Simulation summary

We ran PBEsol at r²SCAN's lattice on the (C_Si–V_Si) defect complex in 3C-SiC in F-43m, no. 216 (3C polytype, charge -1, Cs symmetry, local vibrational mode: the 3rd highest of 3, mostly of atoms other than the defect's C, in a phonon gap) (remark: its lab check passed, but had no case like this) and found that its mode frequency (harmonic) is 681 1/cm. When the band of the torsion of CH3 bonded to N (mixed with the motion of the slab's own bonds; 3 modes per cell) at the reacting site after the step HfCp(NMe2)3 → Hf(C5H5)(NMe2)2* + NMe2* on p(2×2) buckled-dimer reconstruction of clean Si(100) (supercell cross-section 1.2 nm²) is calculated with rev-vdW-DF2 (remark: the product may have lower forms; less sure, as it couples to atoms that were held), the harmonic vibrational frequency (intensity-weighted average) is 348 1/cm. When a gain peak (mostly the symmetric C-H stretch of CH3 bonded to N) in the infrared difference spectrum (after less before, reacting groups only, field normal to the surface, 20 cm-1 line width) of the step S-H* + Hf(NMe2)4 → S-Hf(NMe2)3* + HNMe2 on Ge(100)-(2×1), with one SH and one H on each dimer, and every SH on the same side of the row (1.3 nm² cell) is calculated with r²SCAN+rVV10 (remark: the product may have lower forms), the harmonic normal-mode frequency is 2945 1/cm. When the band of the Hf-N stretch of N bonded to two C and Hf (mixed with the torsion of CH3 bonded to C; one mode per cell) at the reacting site after the step O-H* + Hf(NEt2)4 → O-Hf(NEt2)3* + HNEt2 on hydroxylated (101) face of α-cristobalite SiO2 with 4.9 OH nm⁻² present as single silanols (supercell cross-section 1.6 nm²) is calculated with r²SCAN+rVV10 (remark: such values missed their lab check in r2SCAN+rVV10; the product may have lower forms; less sure, as it couples to atoms that were held), the harmonic normal-mode frequency is 320 1/cm and the ω_harm (D in place of H) is 287 1/cm. We ran GGA-PBEsol on the band of the Al-C stretch of C bonded to Al and O (one mode per cell) at the reacting site after the step Mo(CO)6 → Mo(CO)5* + CO* on adsorbate-free Al(111) (supercell cross-section 1.1 nm²) (remark: such values missed their lab check in r2SCAN+rVV10; the product may have lower forms) and found that its harmonic normal-mode frequency is 409 1/cm. We ran GGA-PBEsol on the band of the Si-O stretch of O bonded to three La and Si (mixed with the rock of CH3 bonded to Si; skeletal bend at La bonded to six O; the lower in wavenumber of 2 such; one mode per cell) at the reacting site after the step SiMe3(NMe2) → SiMe3* + NMe2* on bare hexagonal La2O3(0001) (1.2 nm² cell) (remark: such values missed their lab check in r2SCAN+rVV10; the product may have lower forms) and found that its harmonic normal-mode frequency is 776 1/cm. We ran rev-vdW-DF2 on the band of the Hf-O stretch of O bonded to two Hf (mixed with the antisymmetric Hf-O stretch of O bonded to four Hf; one mode per cell) at the reacting site after the step O-H* + Hf(OMe)4 → O-Hf(OMe)3* + MeOH on OH-covered monoclinic HfO2(-111) (2.3 terminal OH nm⁻², 2.3 bridging OH nm⁻²) (supercell cross-section 1.3 nm²) (remark: such values missed their lab check in r2SCAN+rVV10; the product may have lower forms) and found that its harmonic normal-mode frequency is 529 1/cm. When the band of the bend of CH bonded to two C and two Mo (mixed with the C-C stretch of CH bonded to two C and Mo; the highest in wavenumber of 7 such; one mode per cell) at the reacting site before the step C5H5* → C5H4* + H* (earlier: Cp is adsorbed alone) on adsorbate-free Mo(110) (supercell cross-section 1.1 nm²) is calculated with rev-vdW-DF2 (remark: such values missed their lab check in r2SCAN+rVV10), the harmonic normal-mode frequency is 1319 1/cm. We ran r²SCAN+rVV10 on the band of the Si-N stretch of NH2 bonded to Si (mixed with the antisymmetric Si-N stretch of NH bonded to two Si; 3 modes per cell) at the reacting site after the step N-H* + N-Hf(NH2)3* → (N)2Hf(NH2)2* + NH3 (earlier: HfCl4 binds at N-H and loses Cl as HCl, then NH3 replaces the grafted group's Cl with NH2, releasing HCl (three times)) on (0001) face of beta-Si3N4 carrying 6.0 NH2 sites and 6.0 NH sites per nm² (supercell cross-section 1.5 nm²) (remark: such values missed their lab check in r2SCAN+rVV10; the product may have lower forms; less sure, as it couples to atoms that were held) and found that its harmonic vibrational frequency (intensity-weighted average) is 856 1/cm and its ω_harm (D in place of H) is 744 1/cm. When the band of the Si-H stretch of SiH bonded to three Ru (one mode per cell) at the reacting site before the step Cl* + SiH3* → SiH3Cl (earlier: SiH3Cl dissociates at its bond to Cl) on adsorbate-free Ru(0001) (supercell cross-section 1.0 nm²) is calculated with rev-vdW-DF2 (remark: such values missed their lab check in r2SCAN+rVV10), the harmonic normal-mode frequency is 2134 1/cm. We ran HSE06 at r²SCAN's lattice on the (N_As–O_As) defect complex in gallium arsenide (GaAs) (charge +1, Cs symmetry, local vibrational mode: the 2nd highest of 6) and found that its harmonic vibrational frequency (64-site supercell, single k-point) is 445 1/cm. When the band of the Ga-O stretch of OH bonded to Ga (mixed with the bend of OH bonded to two Zn; the lower in wavenumber of 2 such; one mode per cell) at the reacting site before the step O-HfCl3* + H2O → O-HfCl2(OH)* + HCl (earlier: HfCl4 binds at O-H and loses Cl as HCl) on a-InGaZnO4 terminated by OH at an areal density of 6.9 nm⁻² (supercell cross-section 1.2 nm²) is calculated with rev-vdW-DF2 (remark: such values missed their lab check in r2SCAN+rVV10; one small patch, and a learned potential made the glass; other bonds also changed, which the equation doesn't show), the harmonic normal-mode frequency is 602 1/cm. When the (Ca_Ga–F_i) defect complex in gallium nitride (GaN) (charge -2, Cs symmetry, local vibrational mode: the 6th highest of 8 found about its light atoms, in a phonon gap) is calculated with r²SCAN (remark: its lab check passed, but had no case like this; further local modes may be missing), the mode frequency (harmonic) is 444 1/cm and the harmonic vibrational frequency with one ¹⁴N atom 2.40 Å from the defect's F replaced by ¹⁵N is 439 1/cm. We ran r²SCAN on the (V_Zn–H_i) defect complex in zinc telluride (ZnTe) (charge -1, C3v symmetry, local vibrational mode: the highest of 2, mainly a stretch of Te-H) and found that its mode frequency (harmonic) is 2013 1/cm, its harmonic vibrational frequency (64-site supercell, single k-point) is 2011 1/cm and its wavenumber ν̃ in the harmonic approximation for ²H on the defect's H site is 1429 1/cm. When the (Si_In–H_i) defect complex in indium phosphide (InP) (charge 0, C3v symmetry, local vibrational mode: the 3rd highest of 7, 2-fold degenerate) is calculated with RPBE at r²SCAN's lattice, the harmonic vibrational frequency (64-site supercell, single k-point) is 431 1/cm.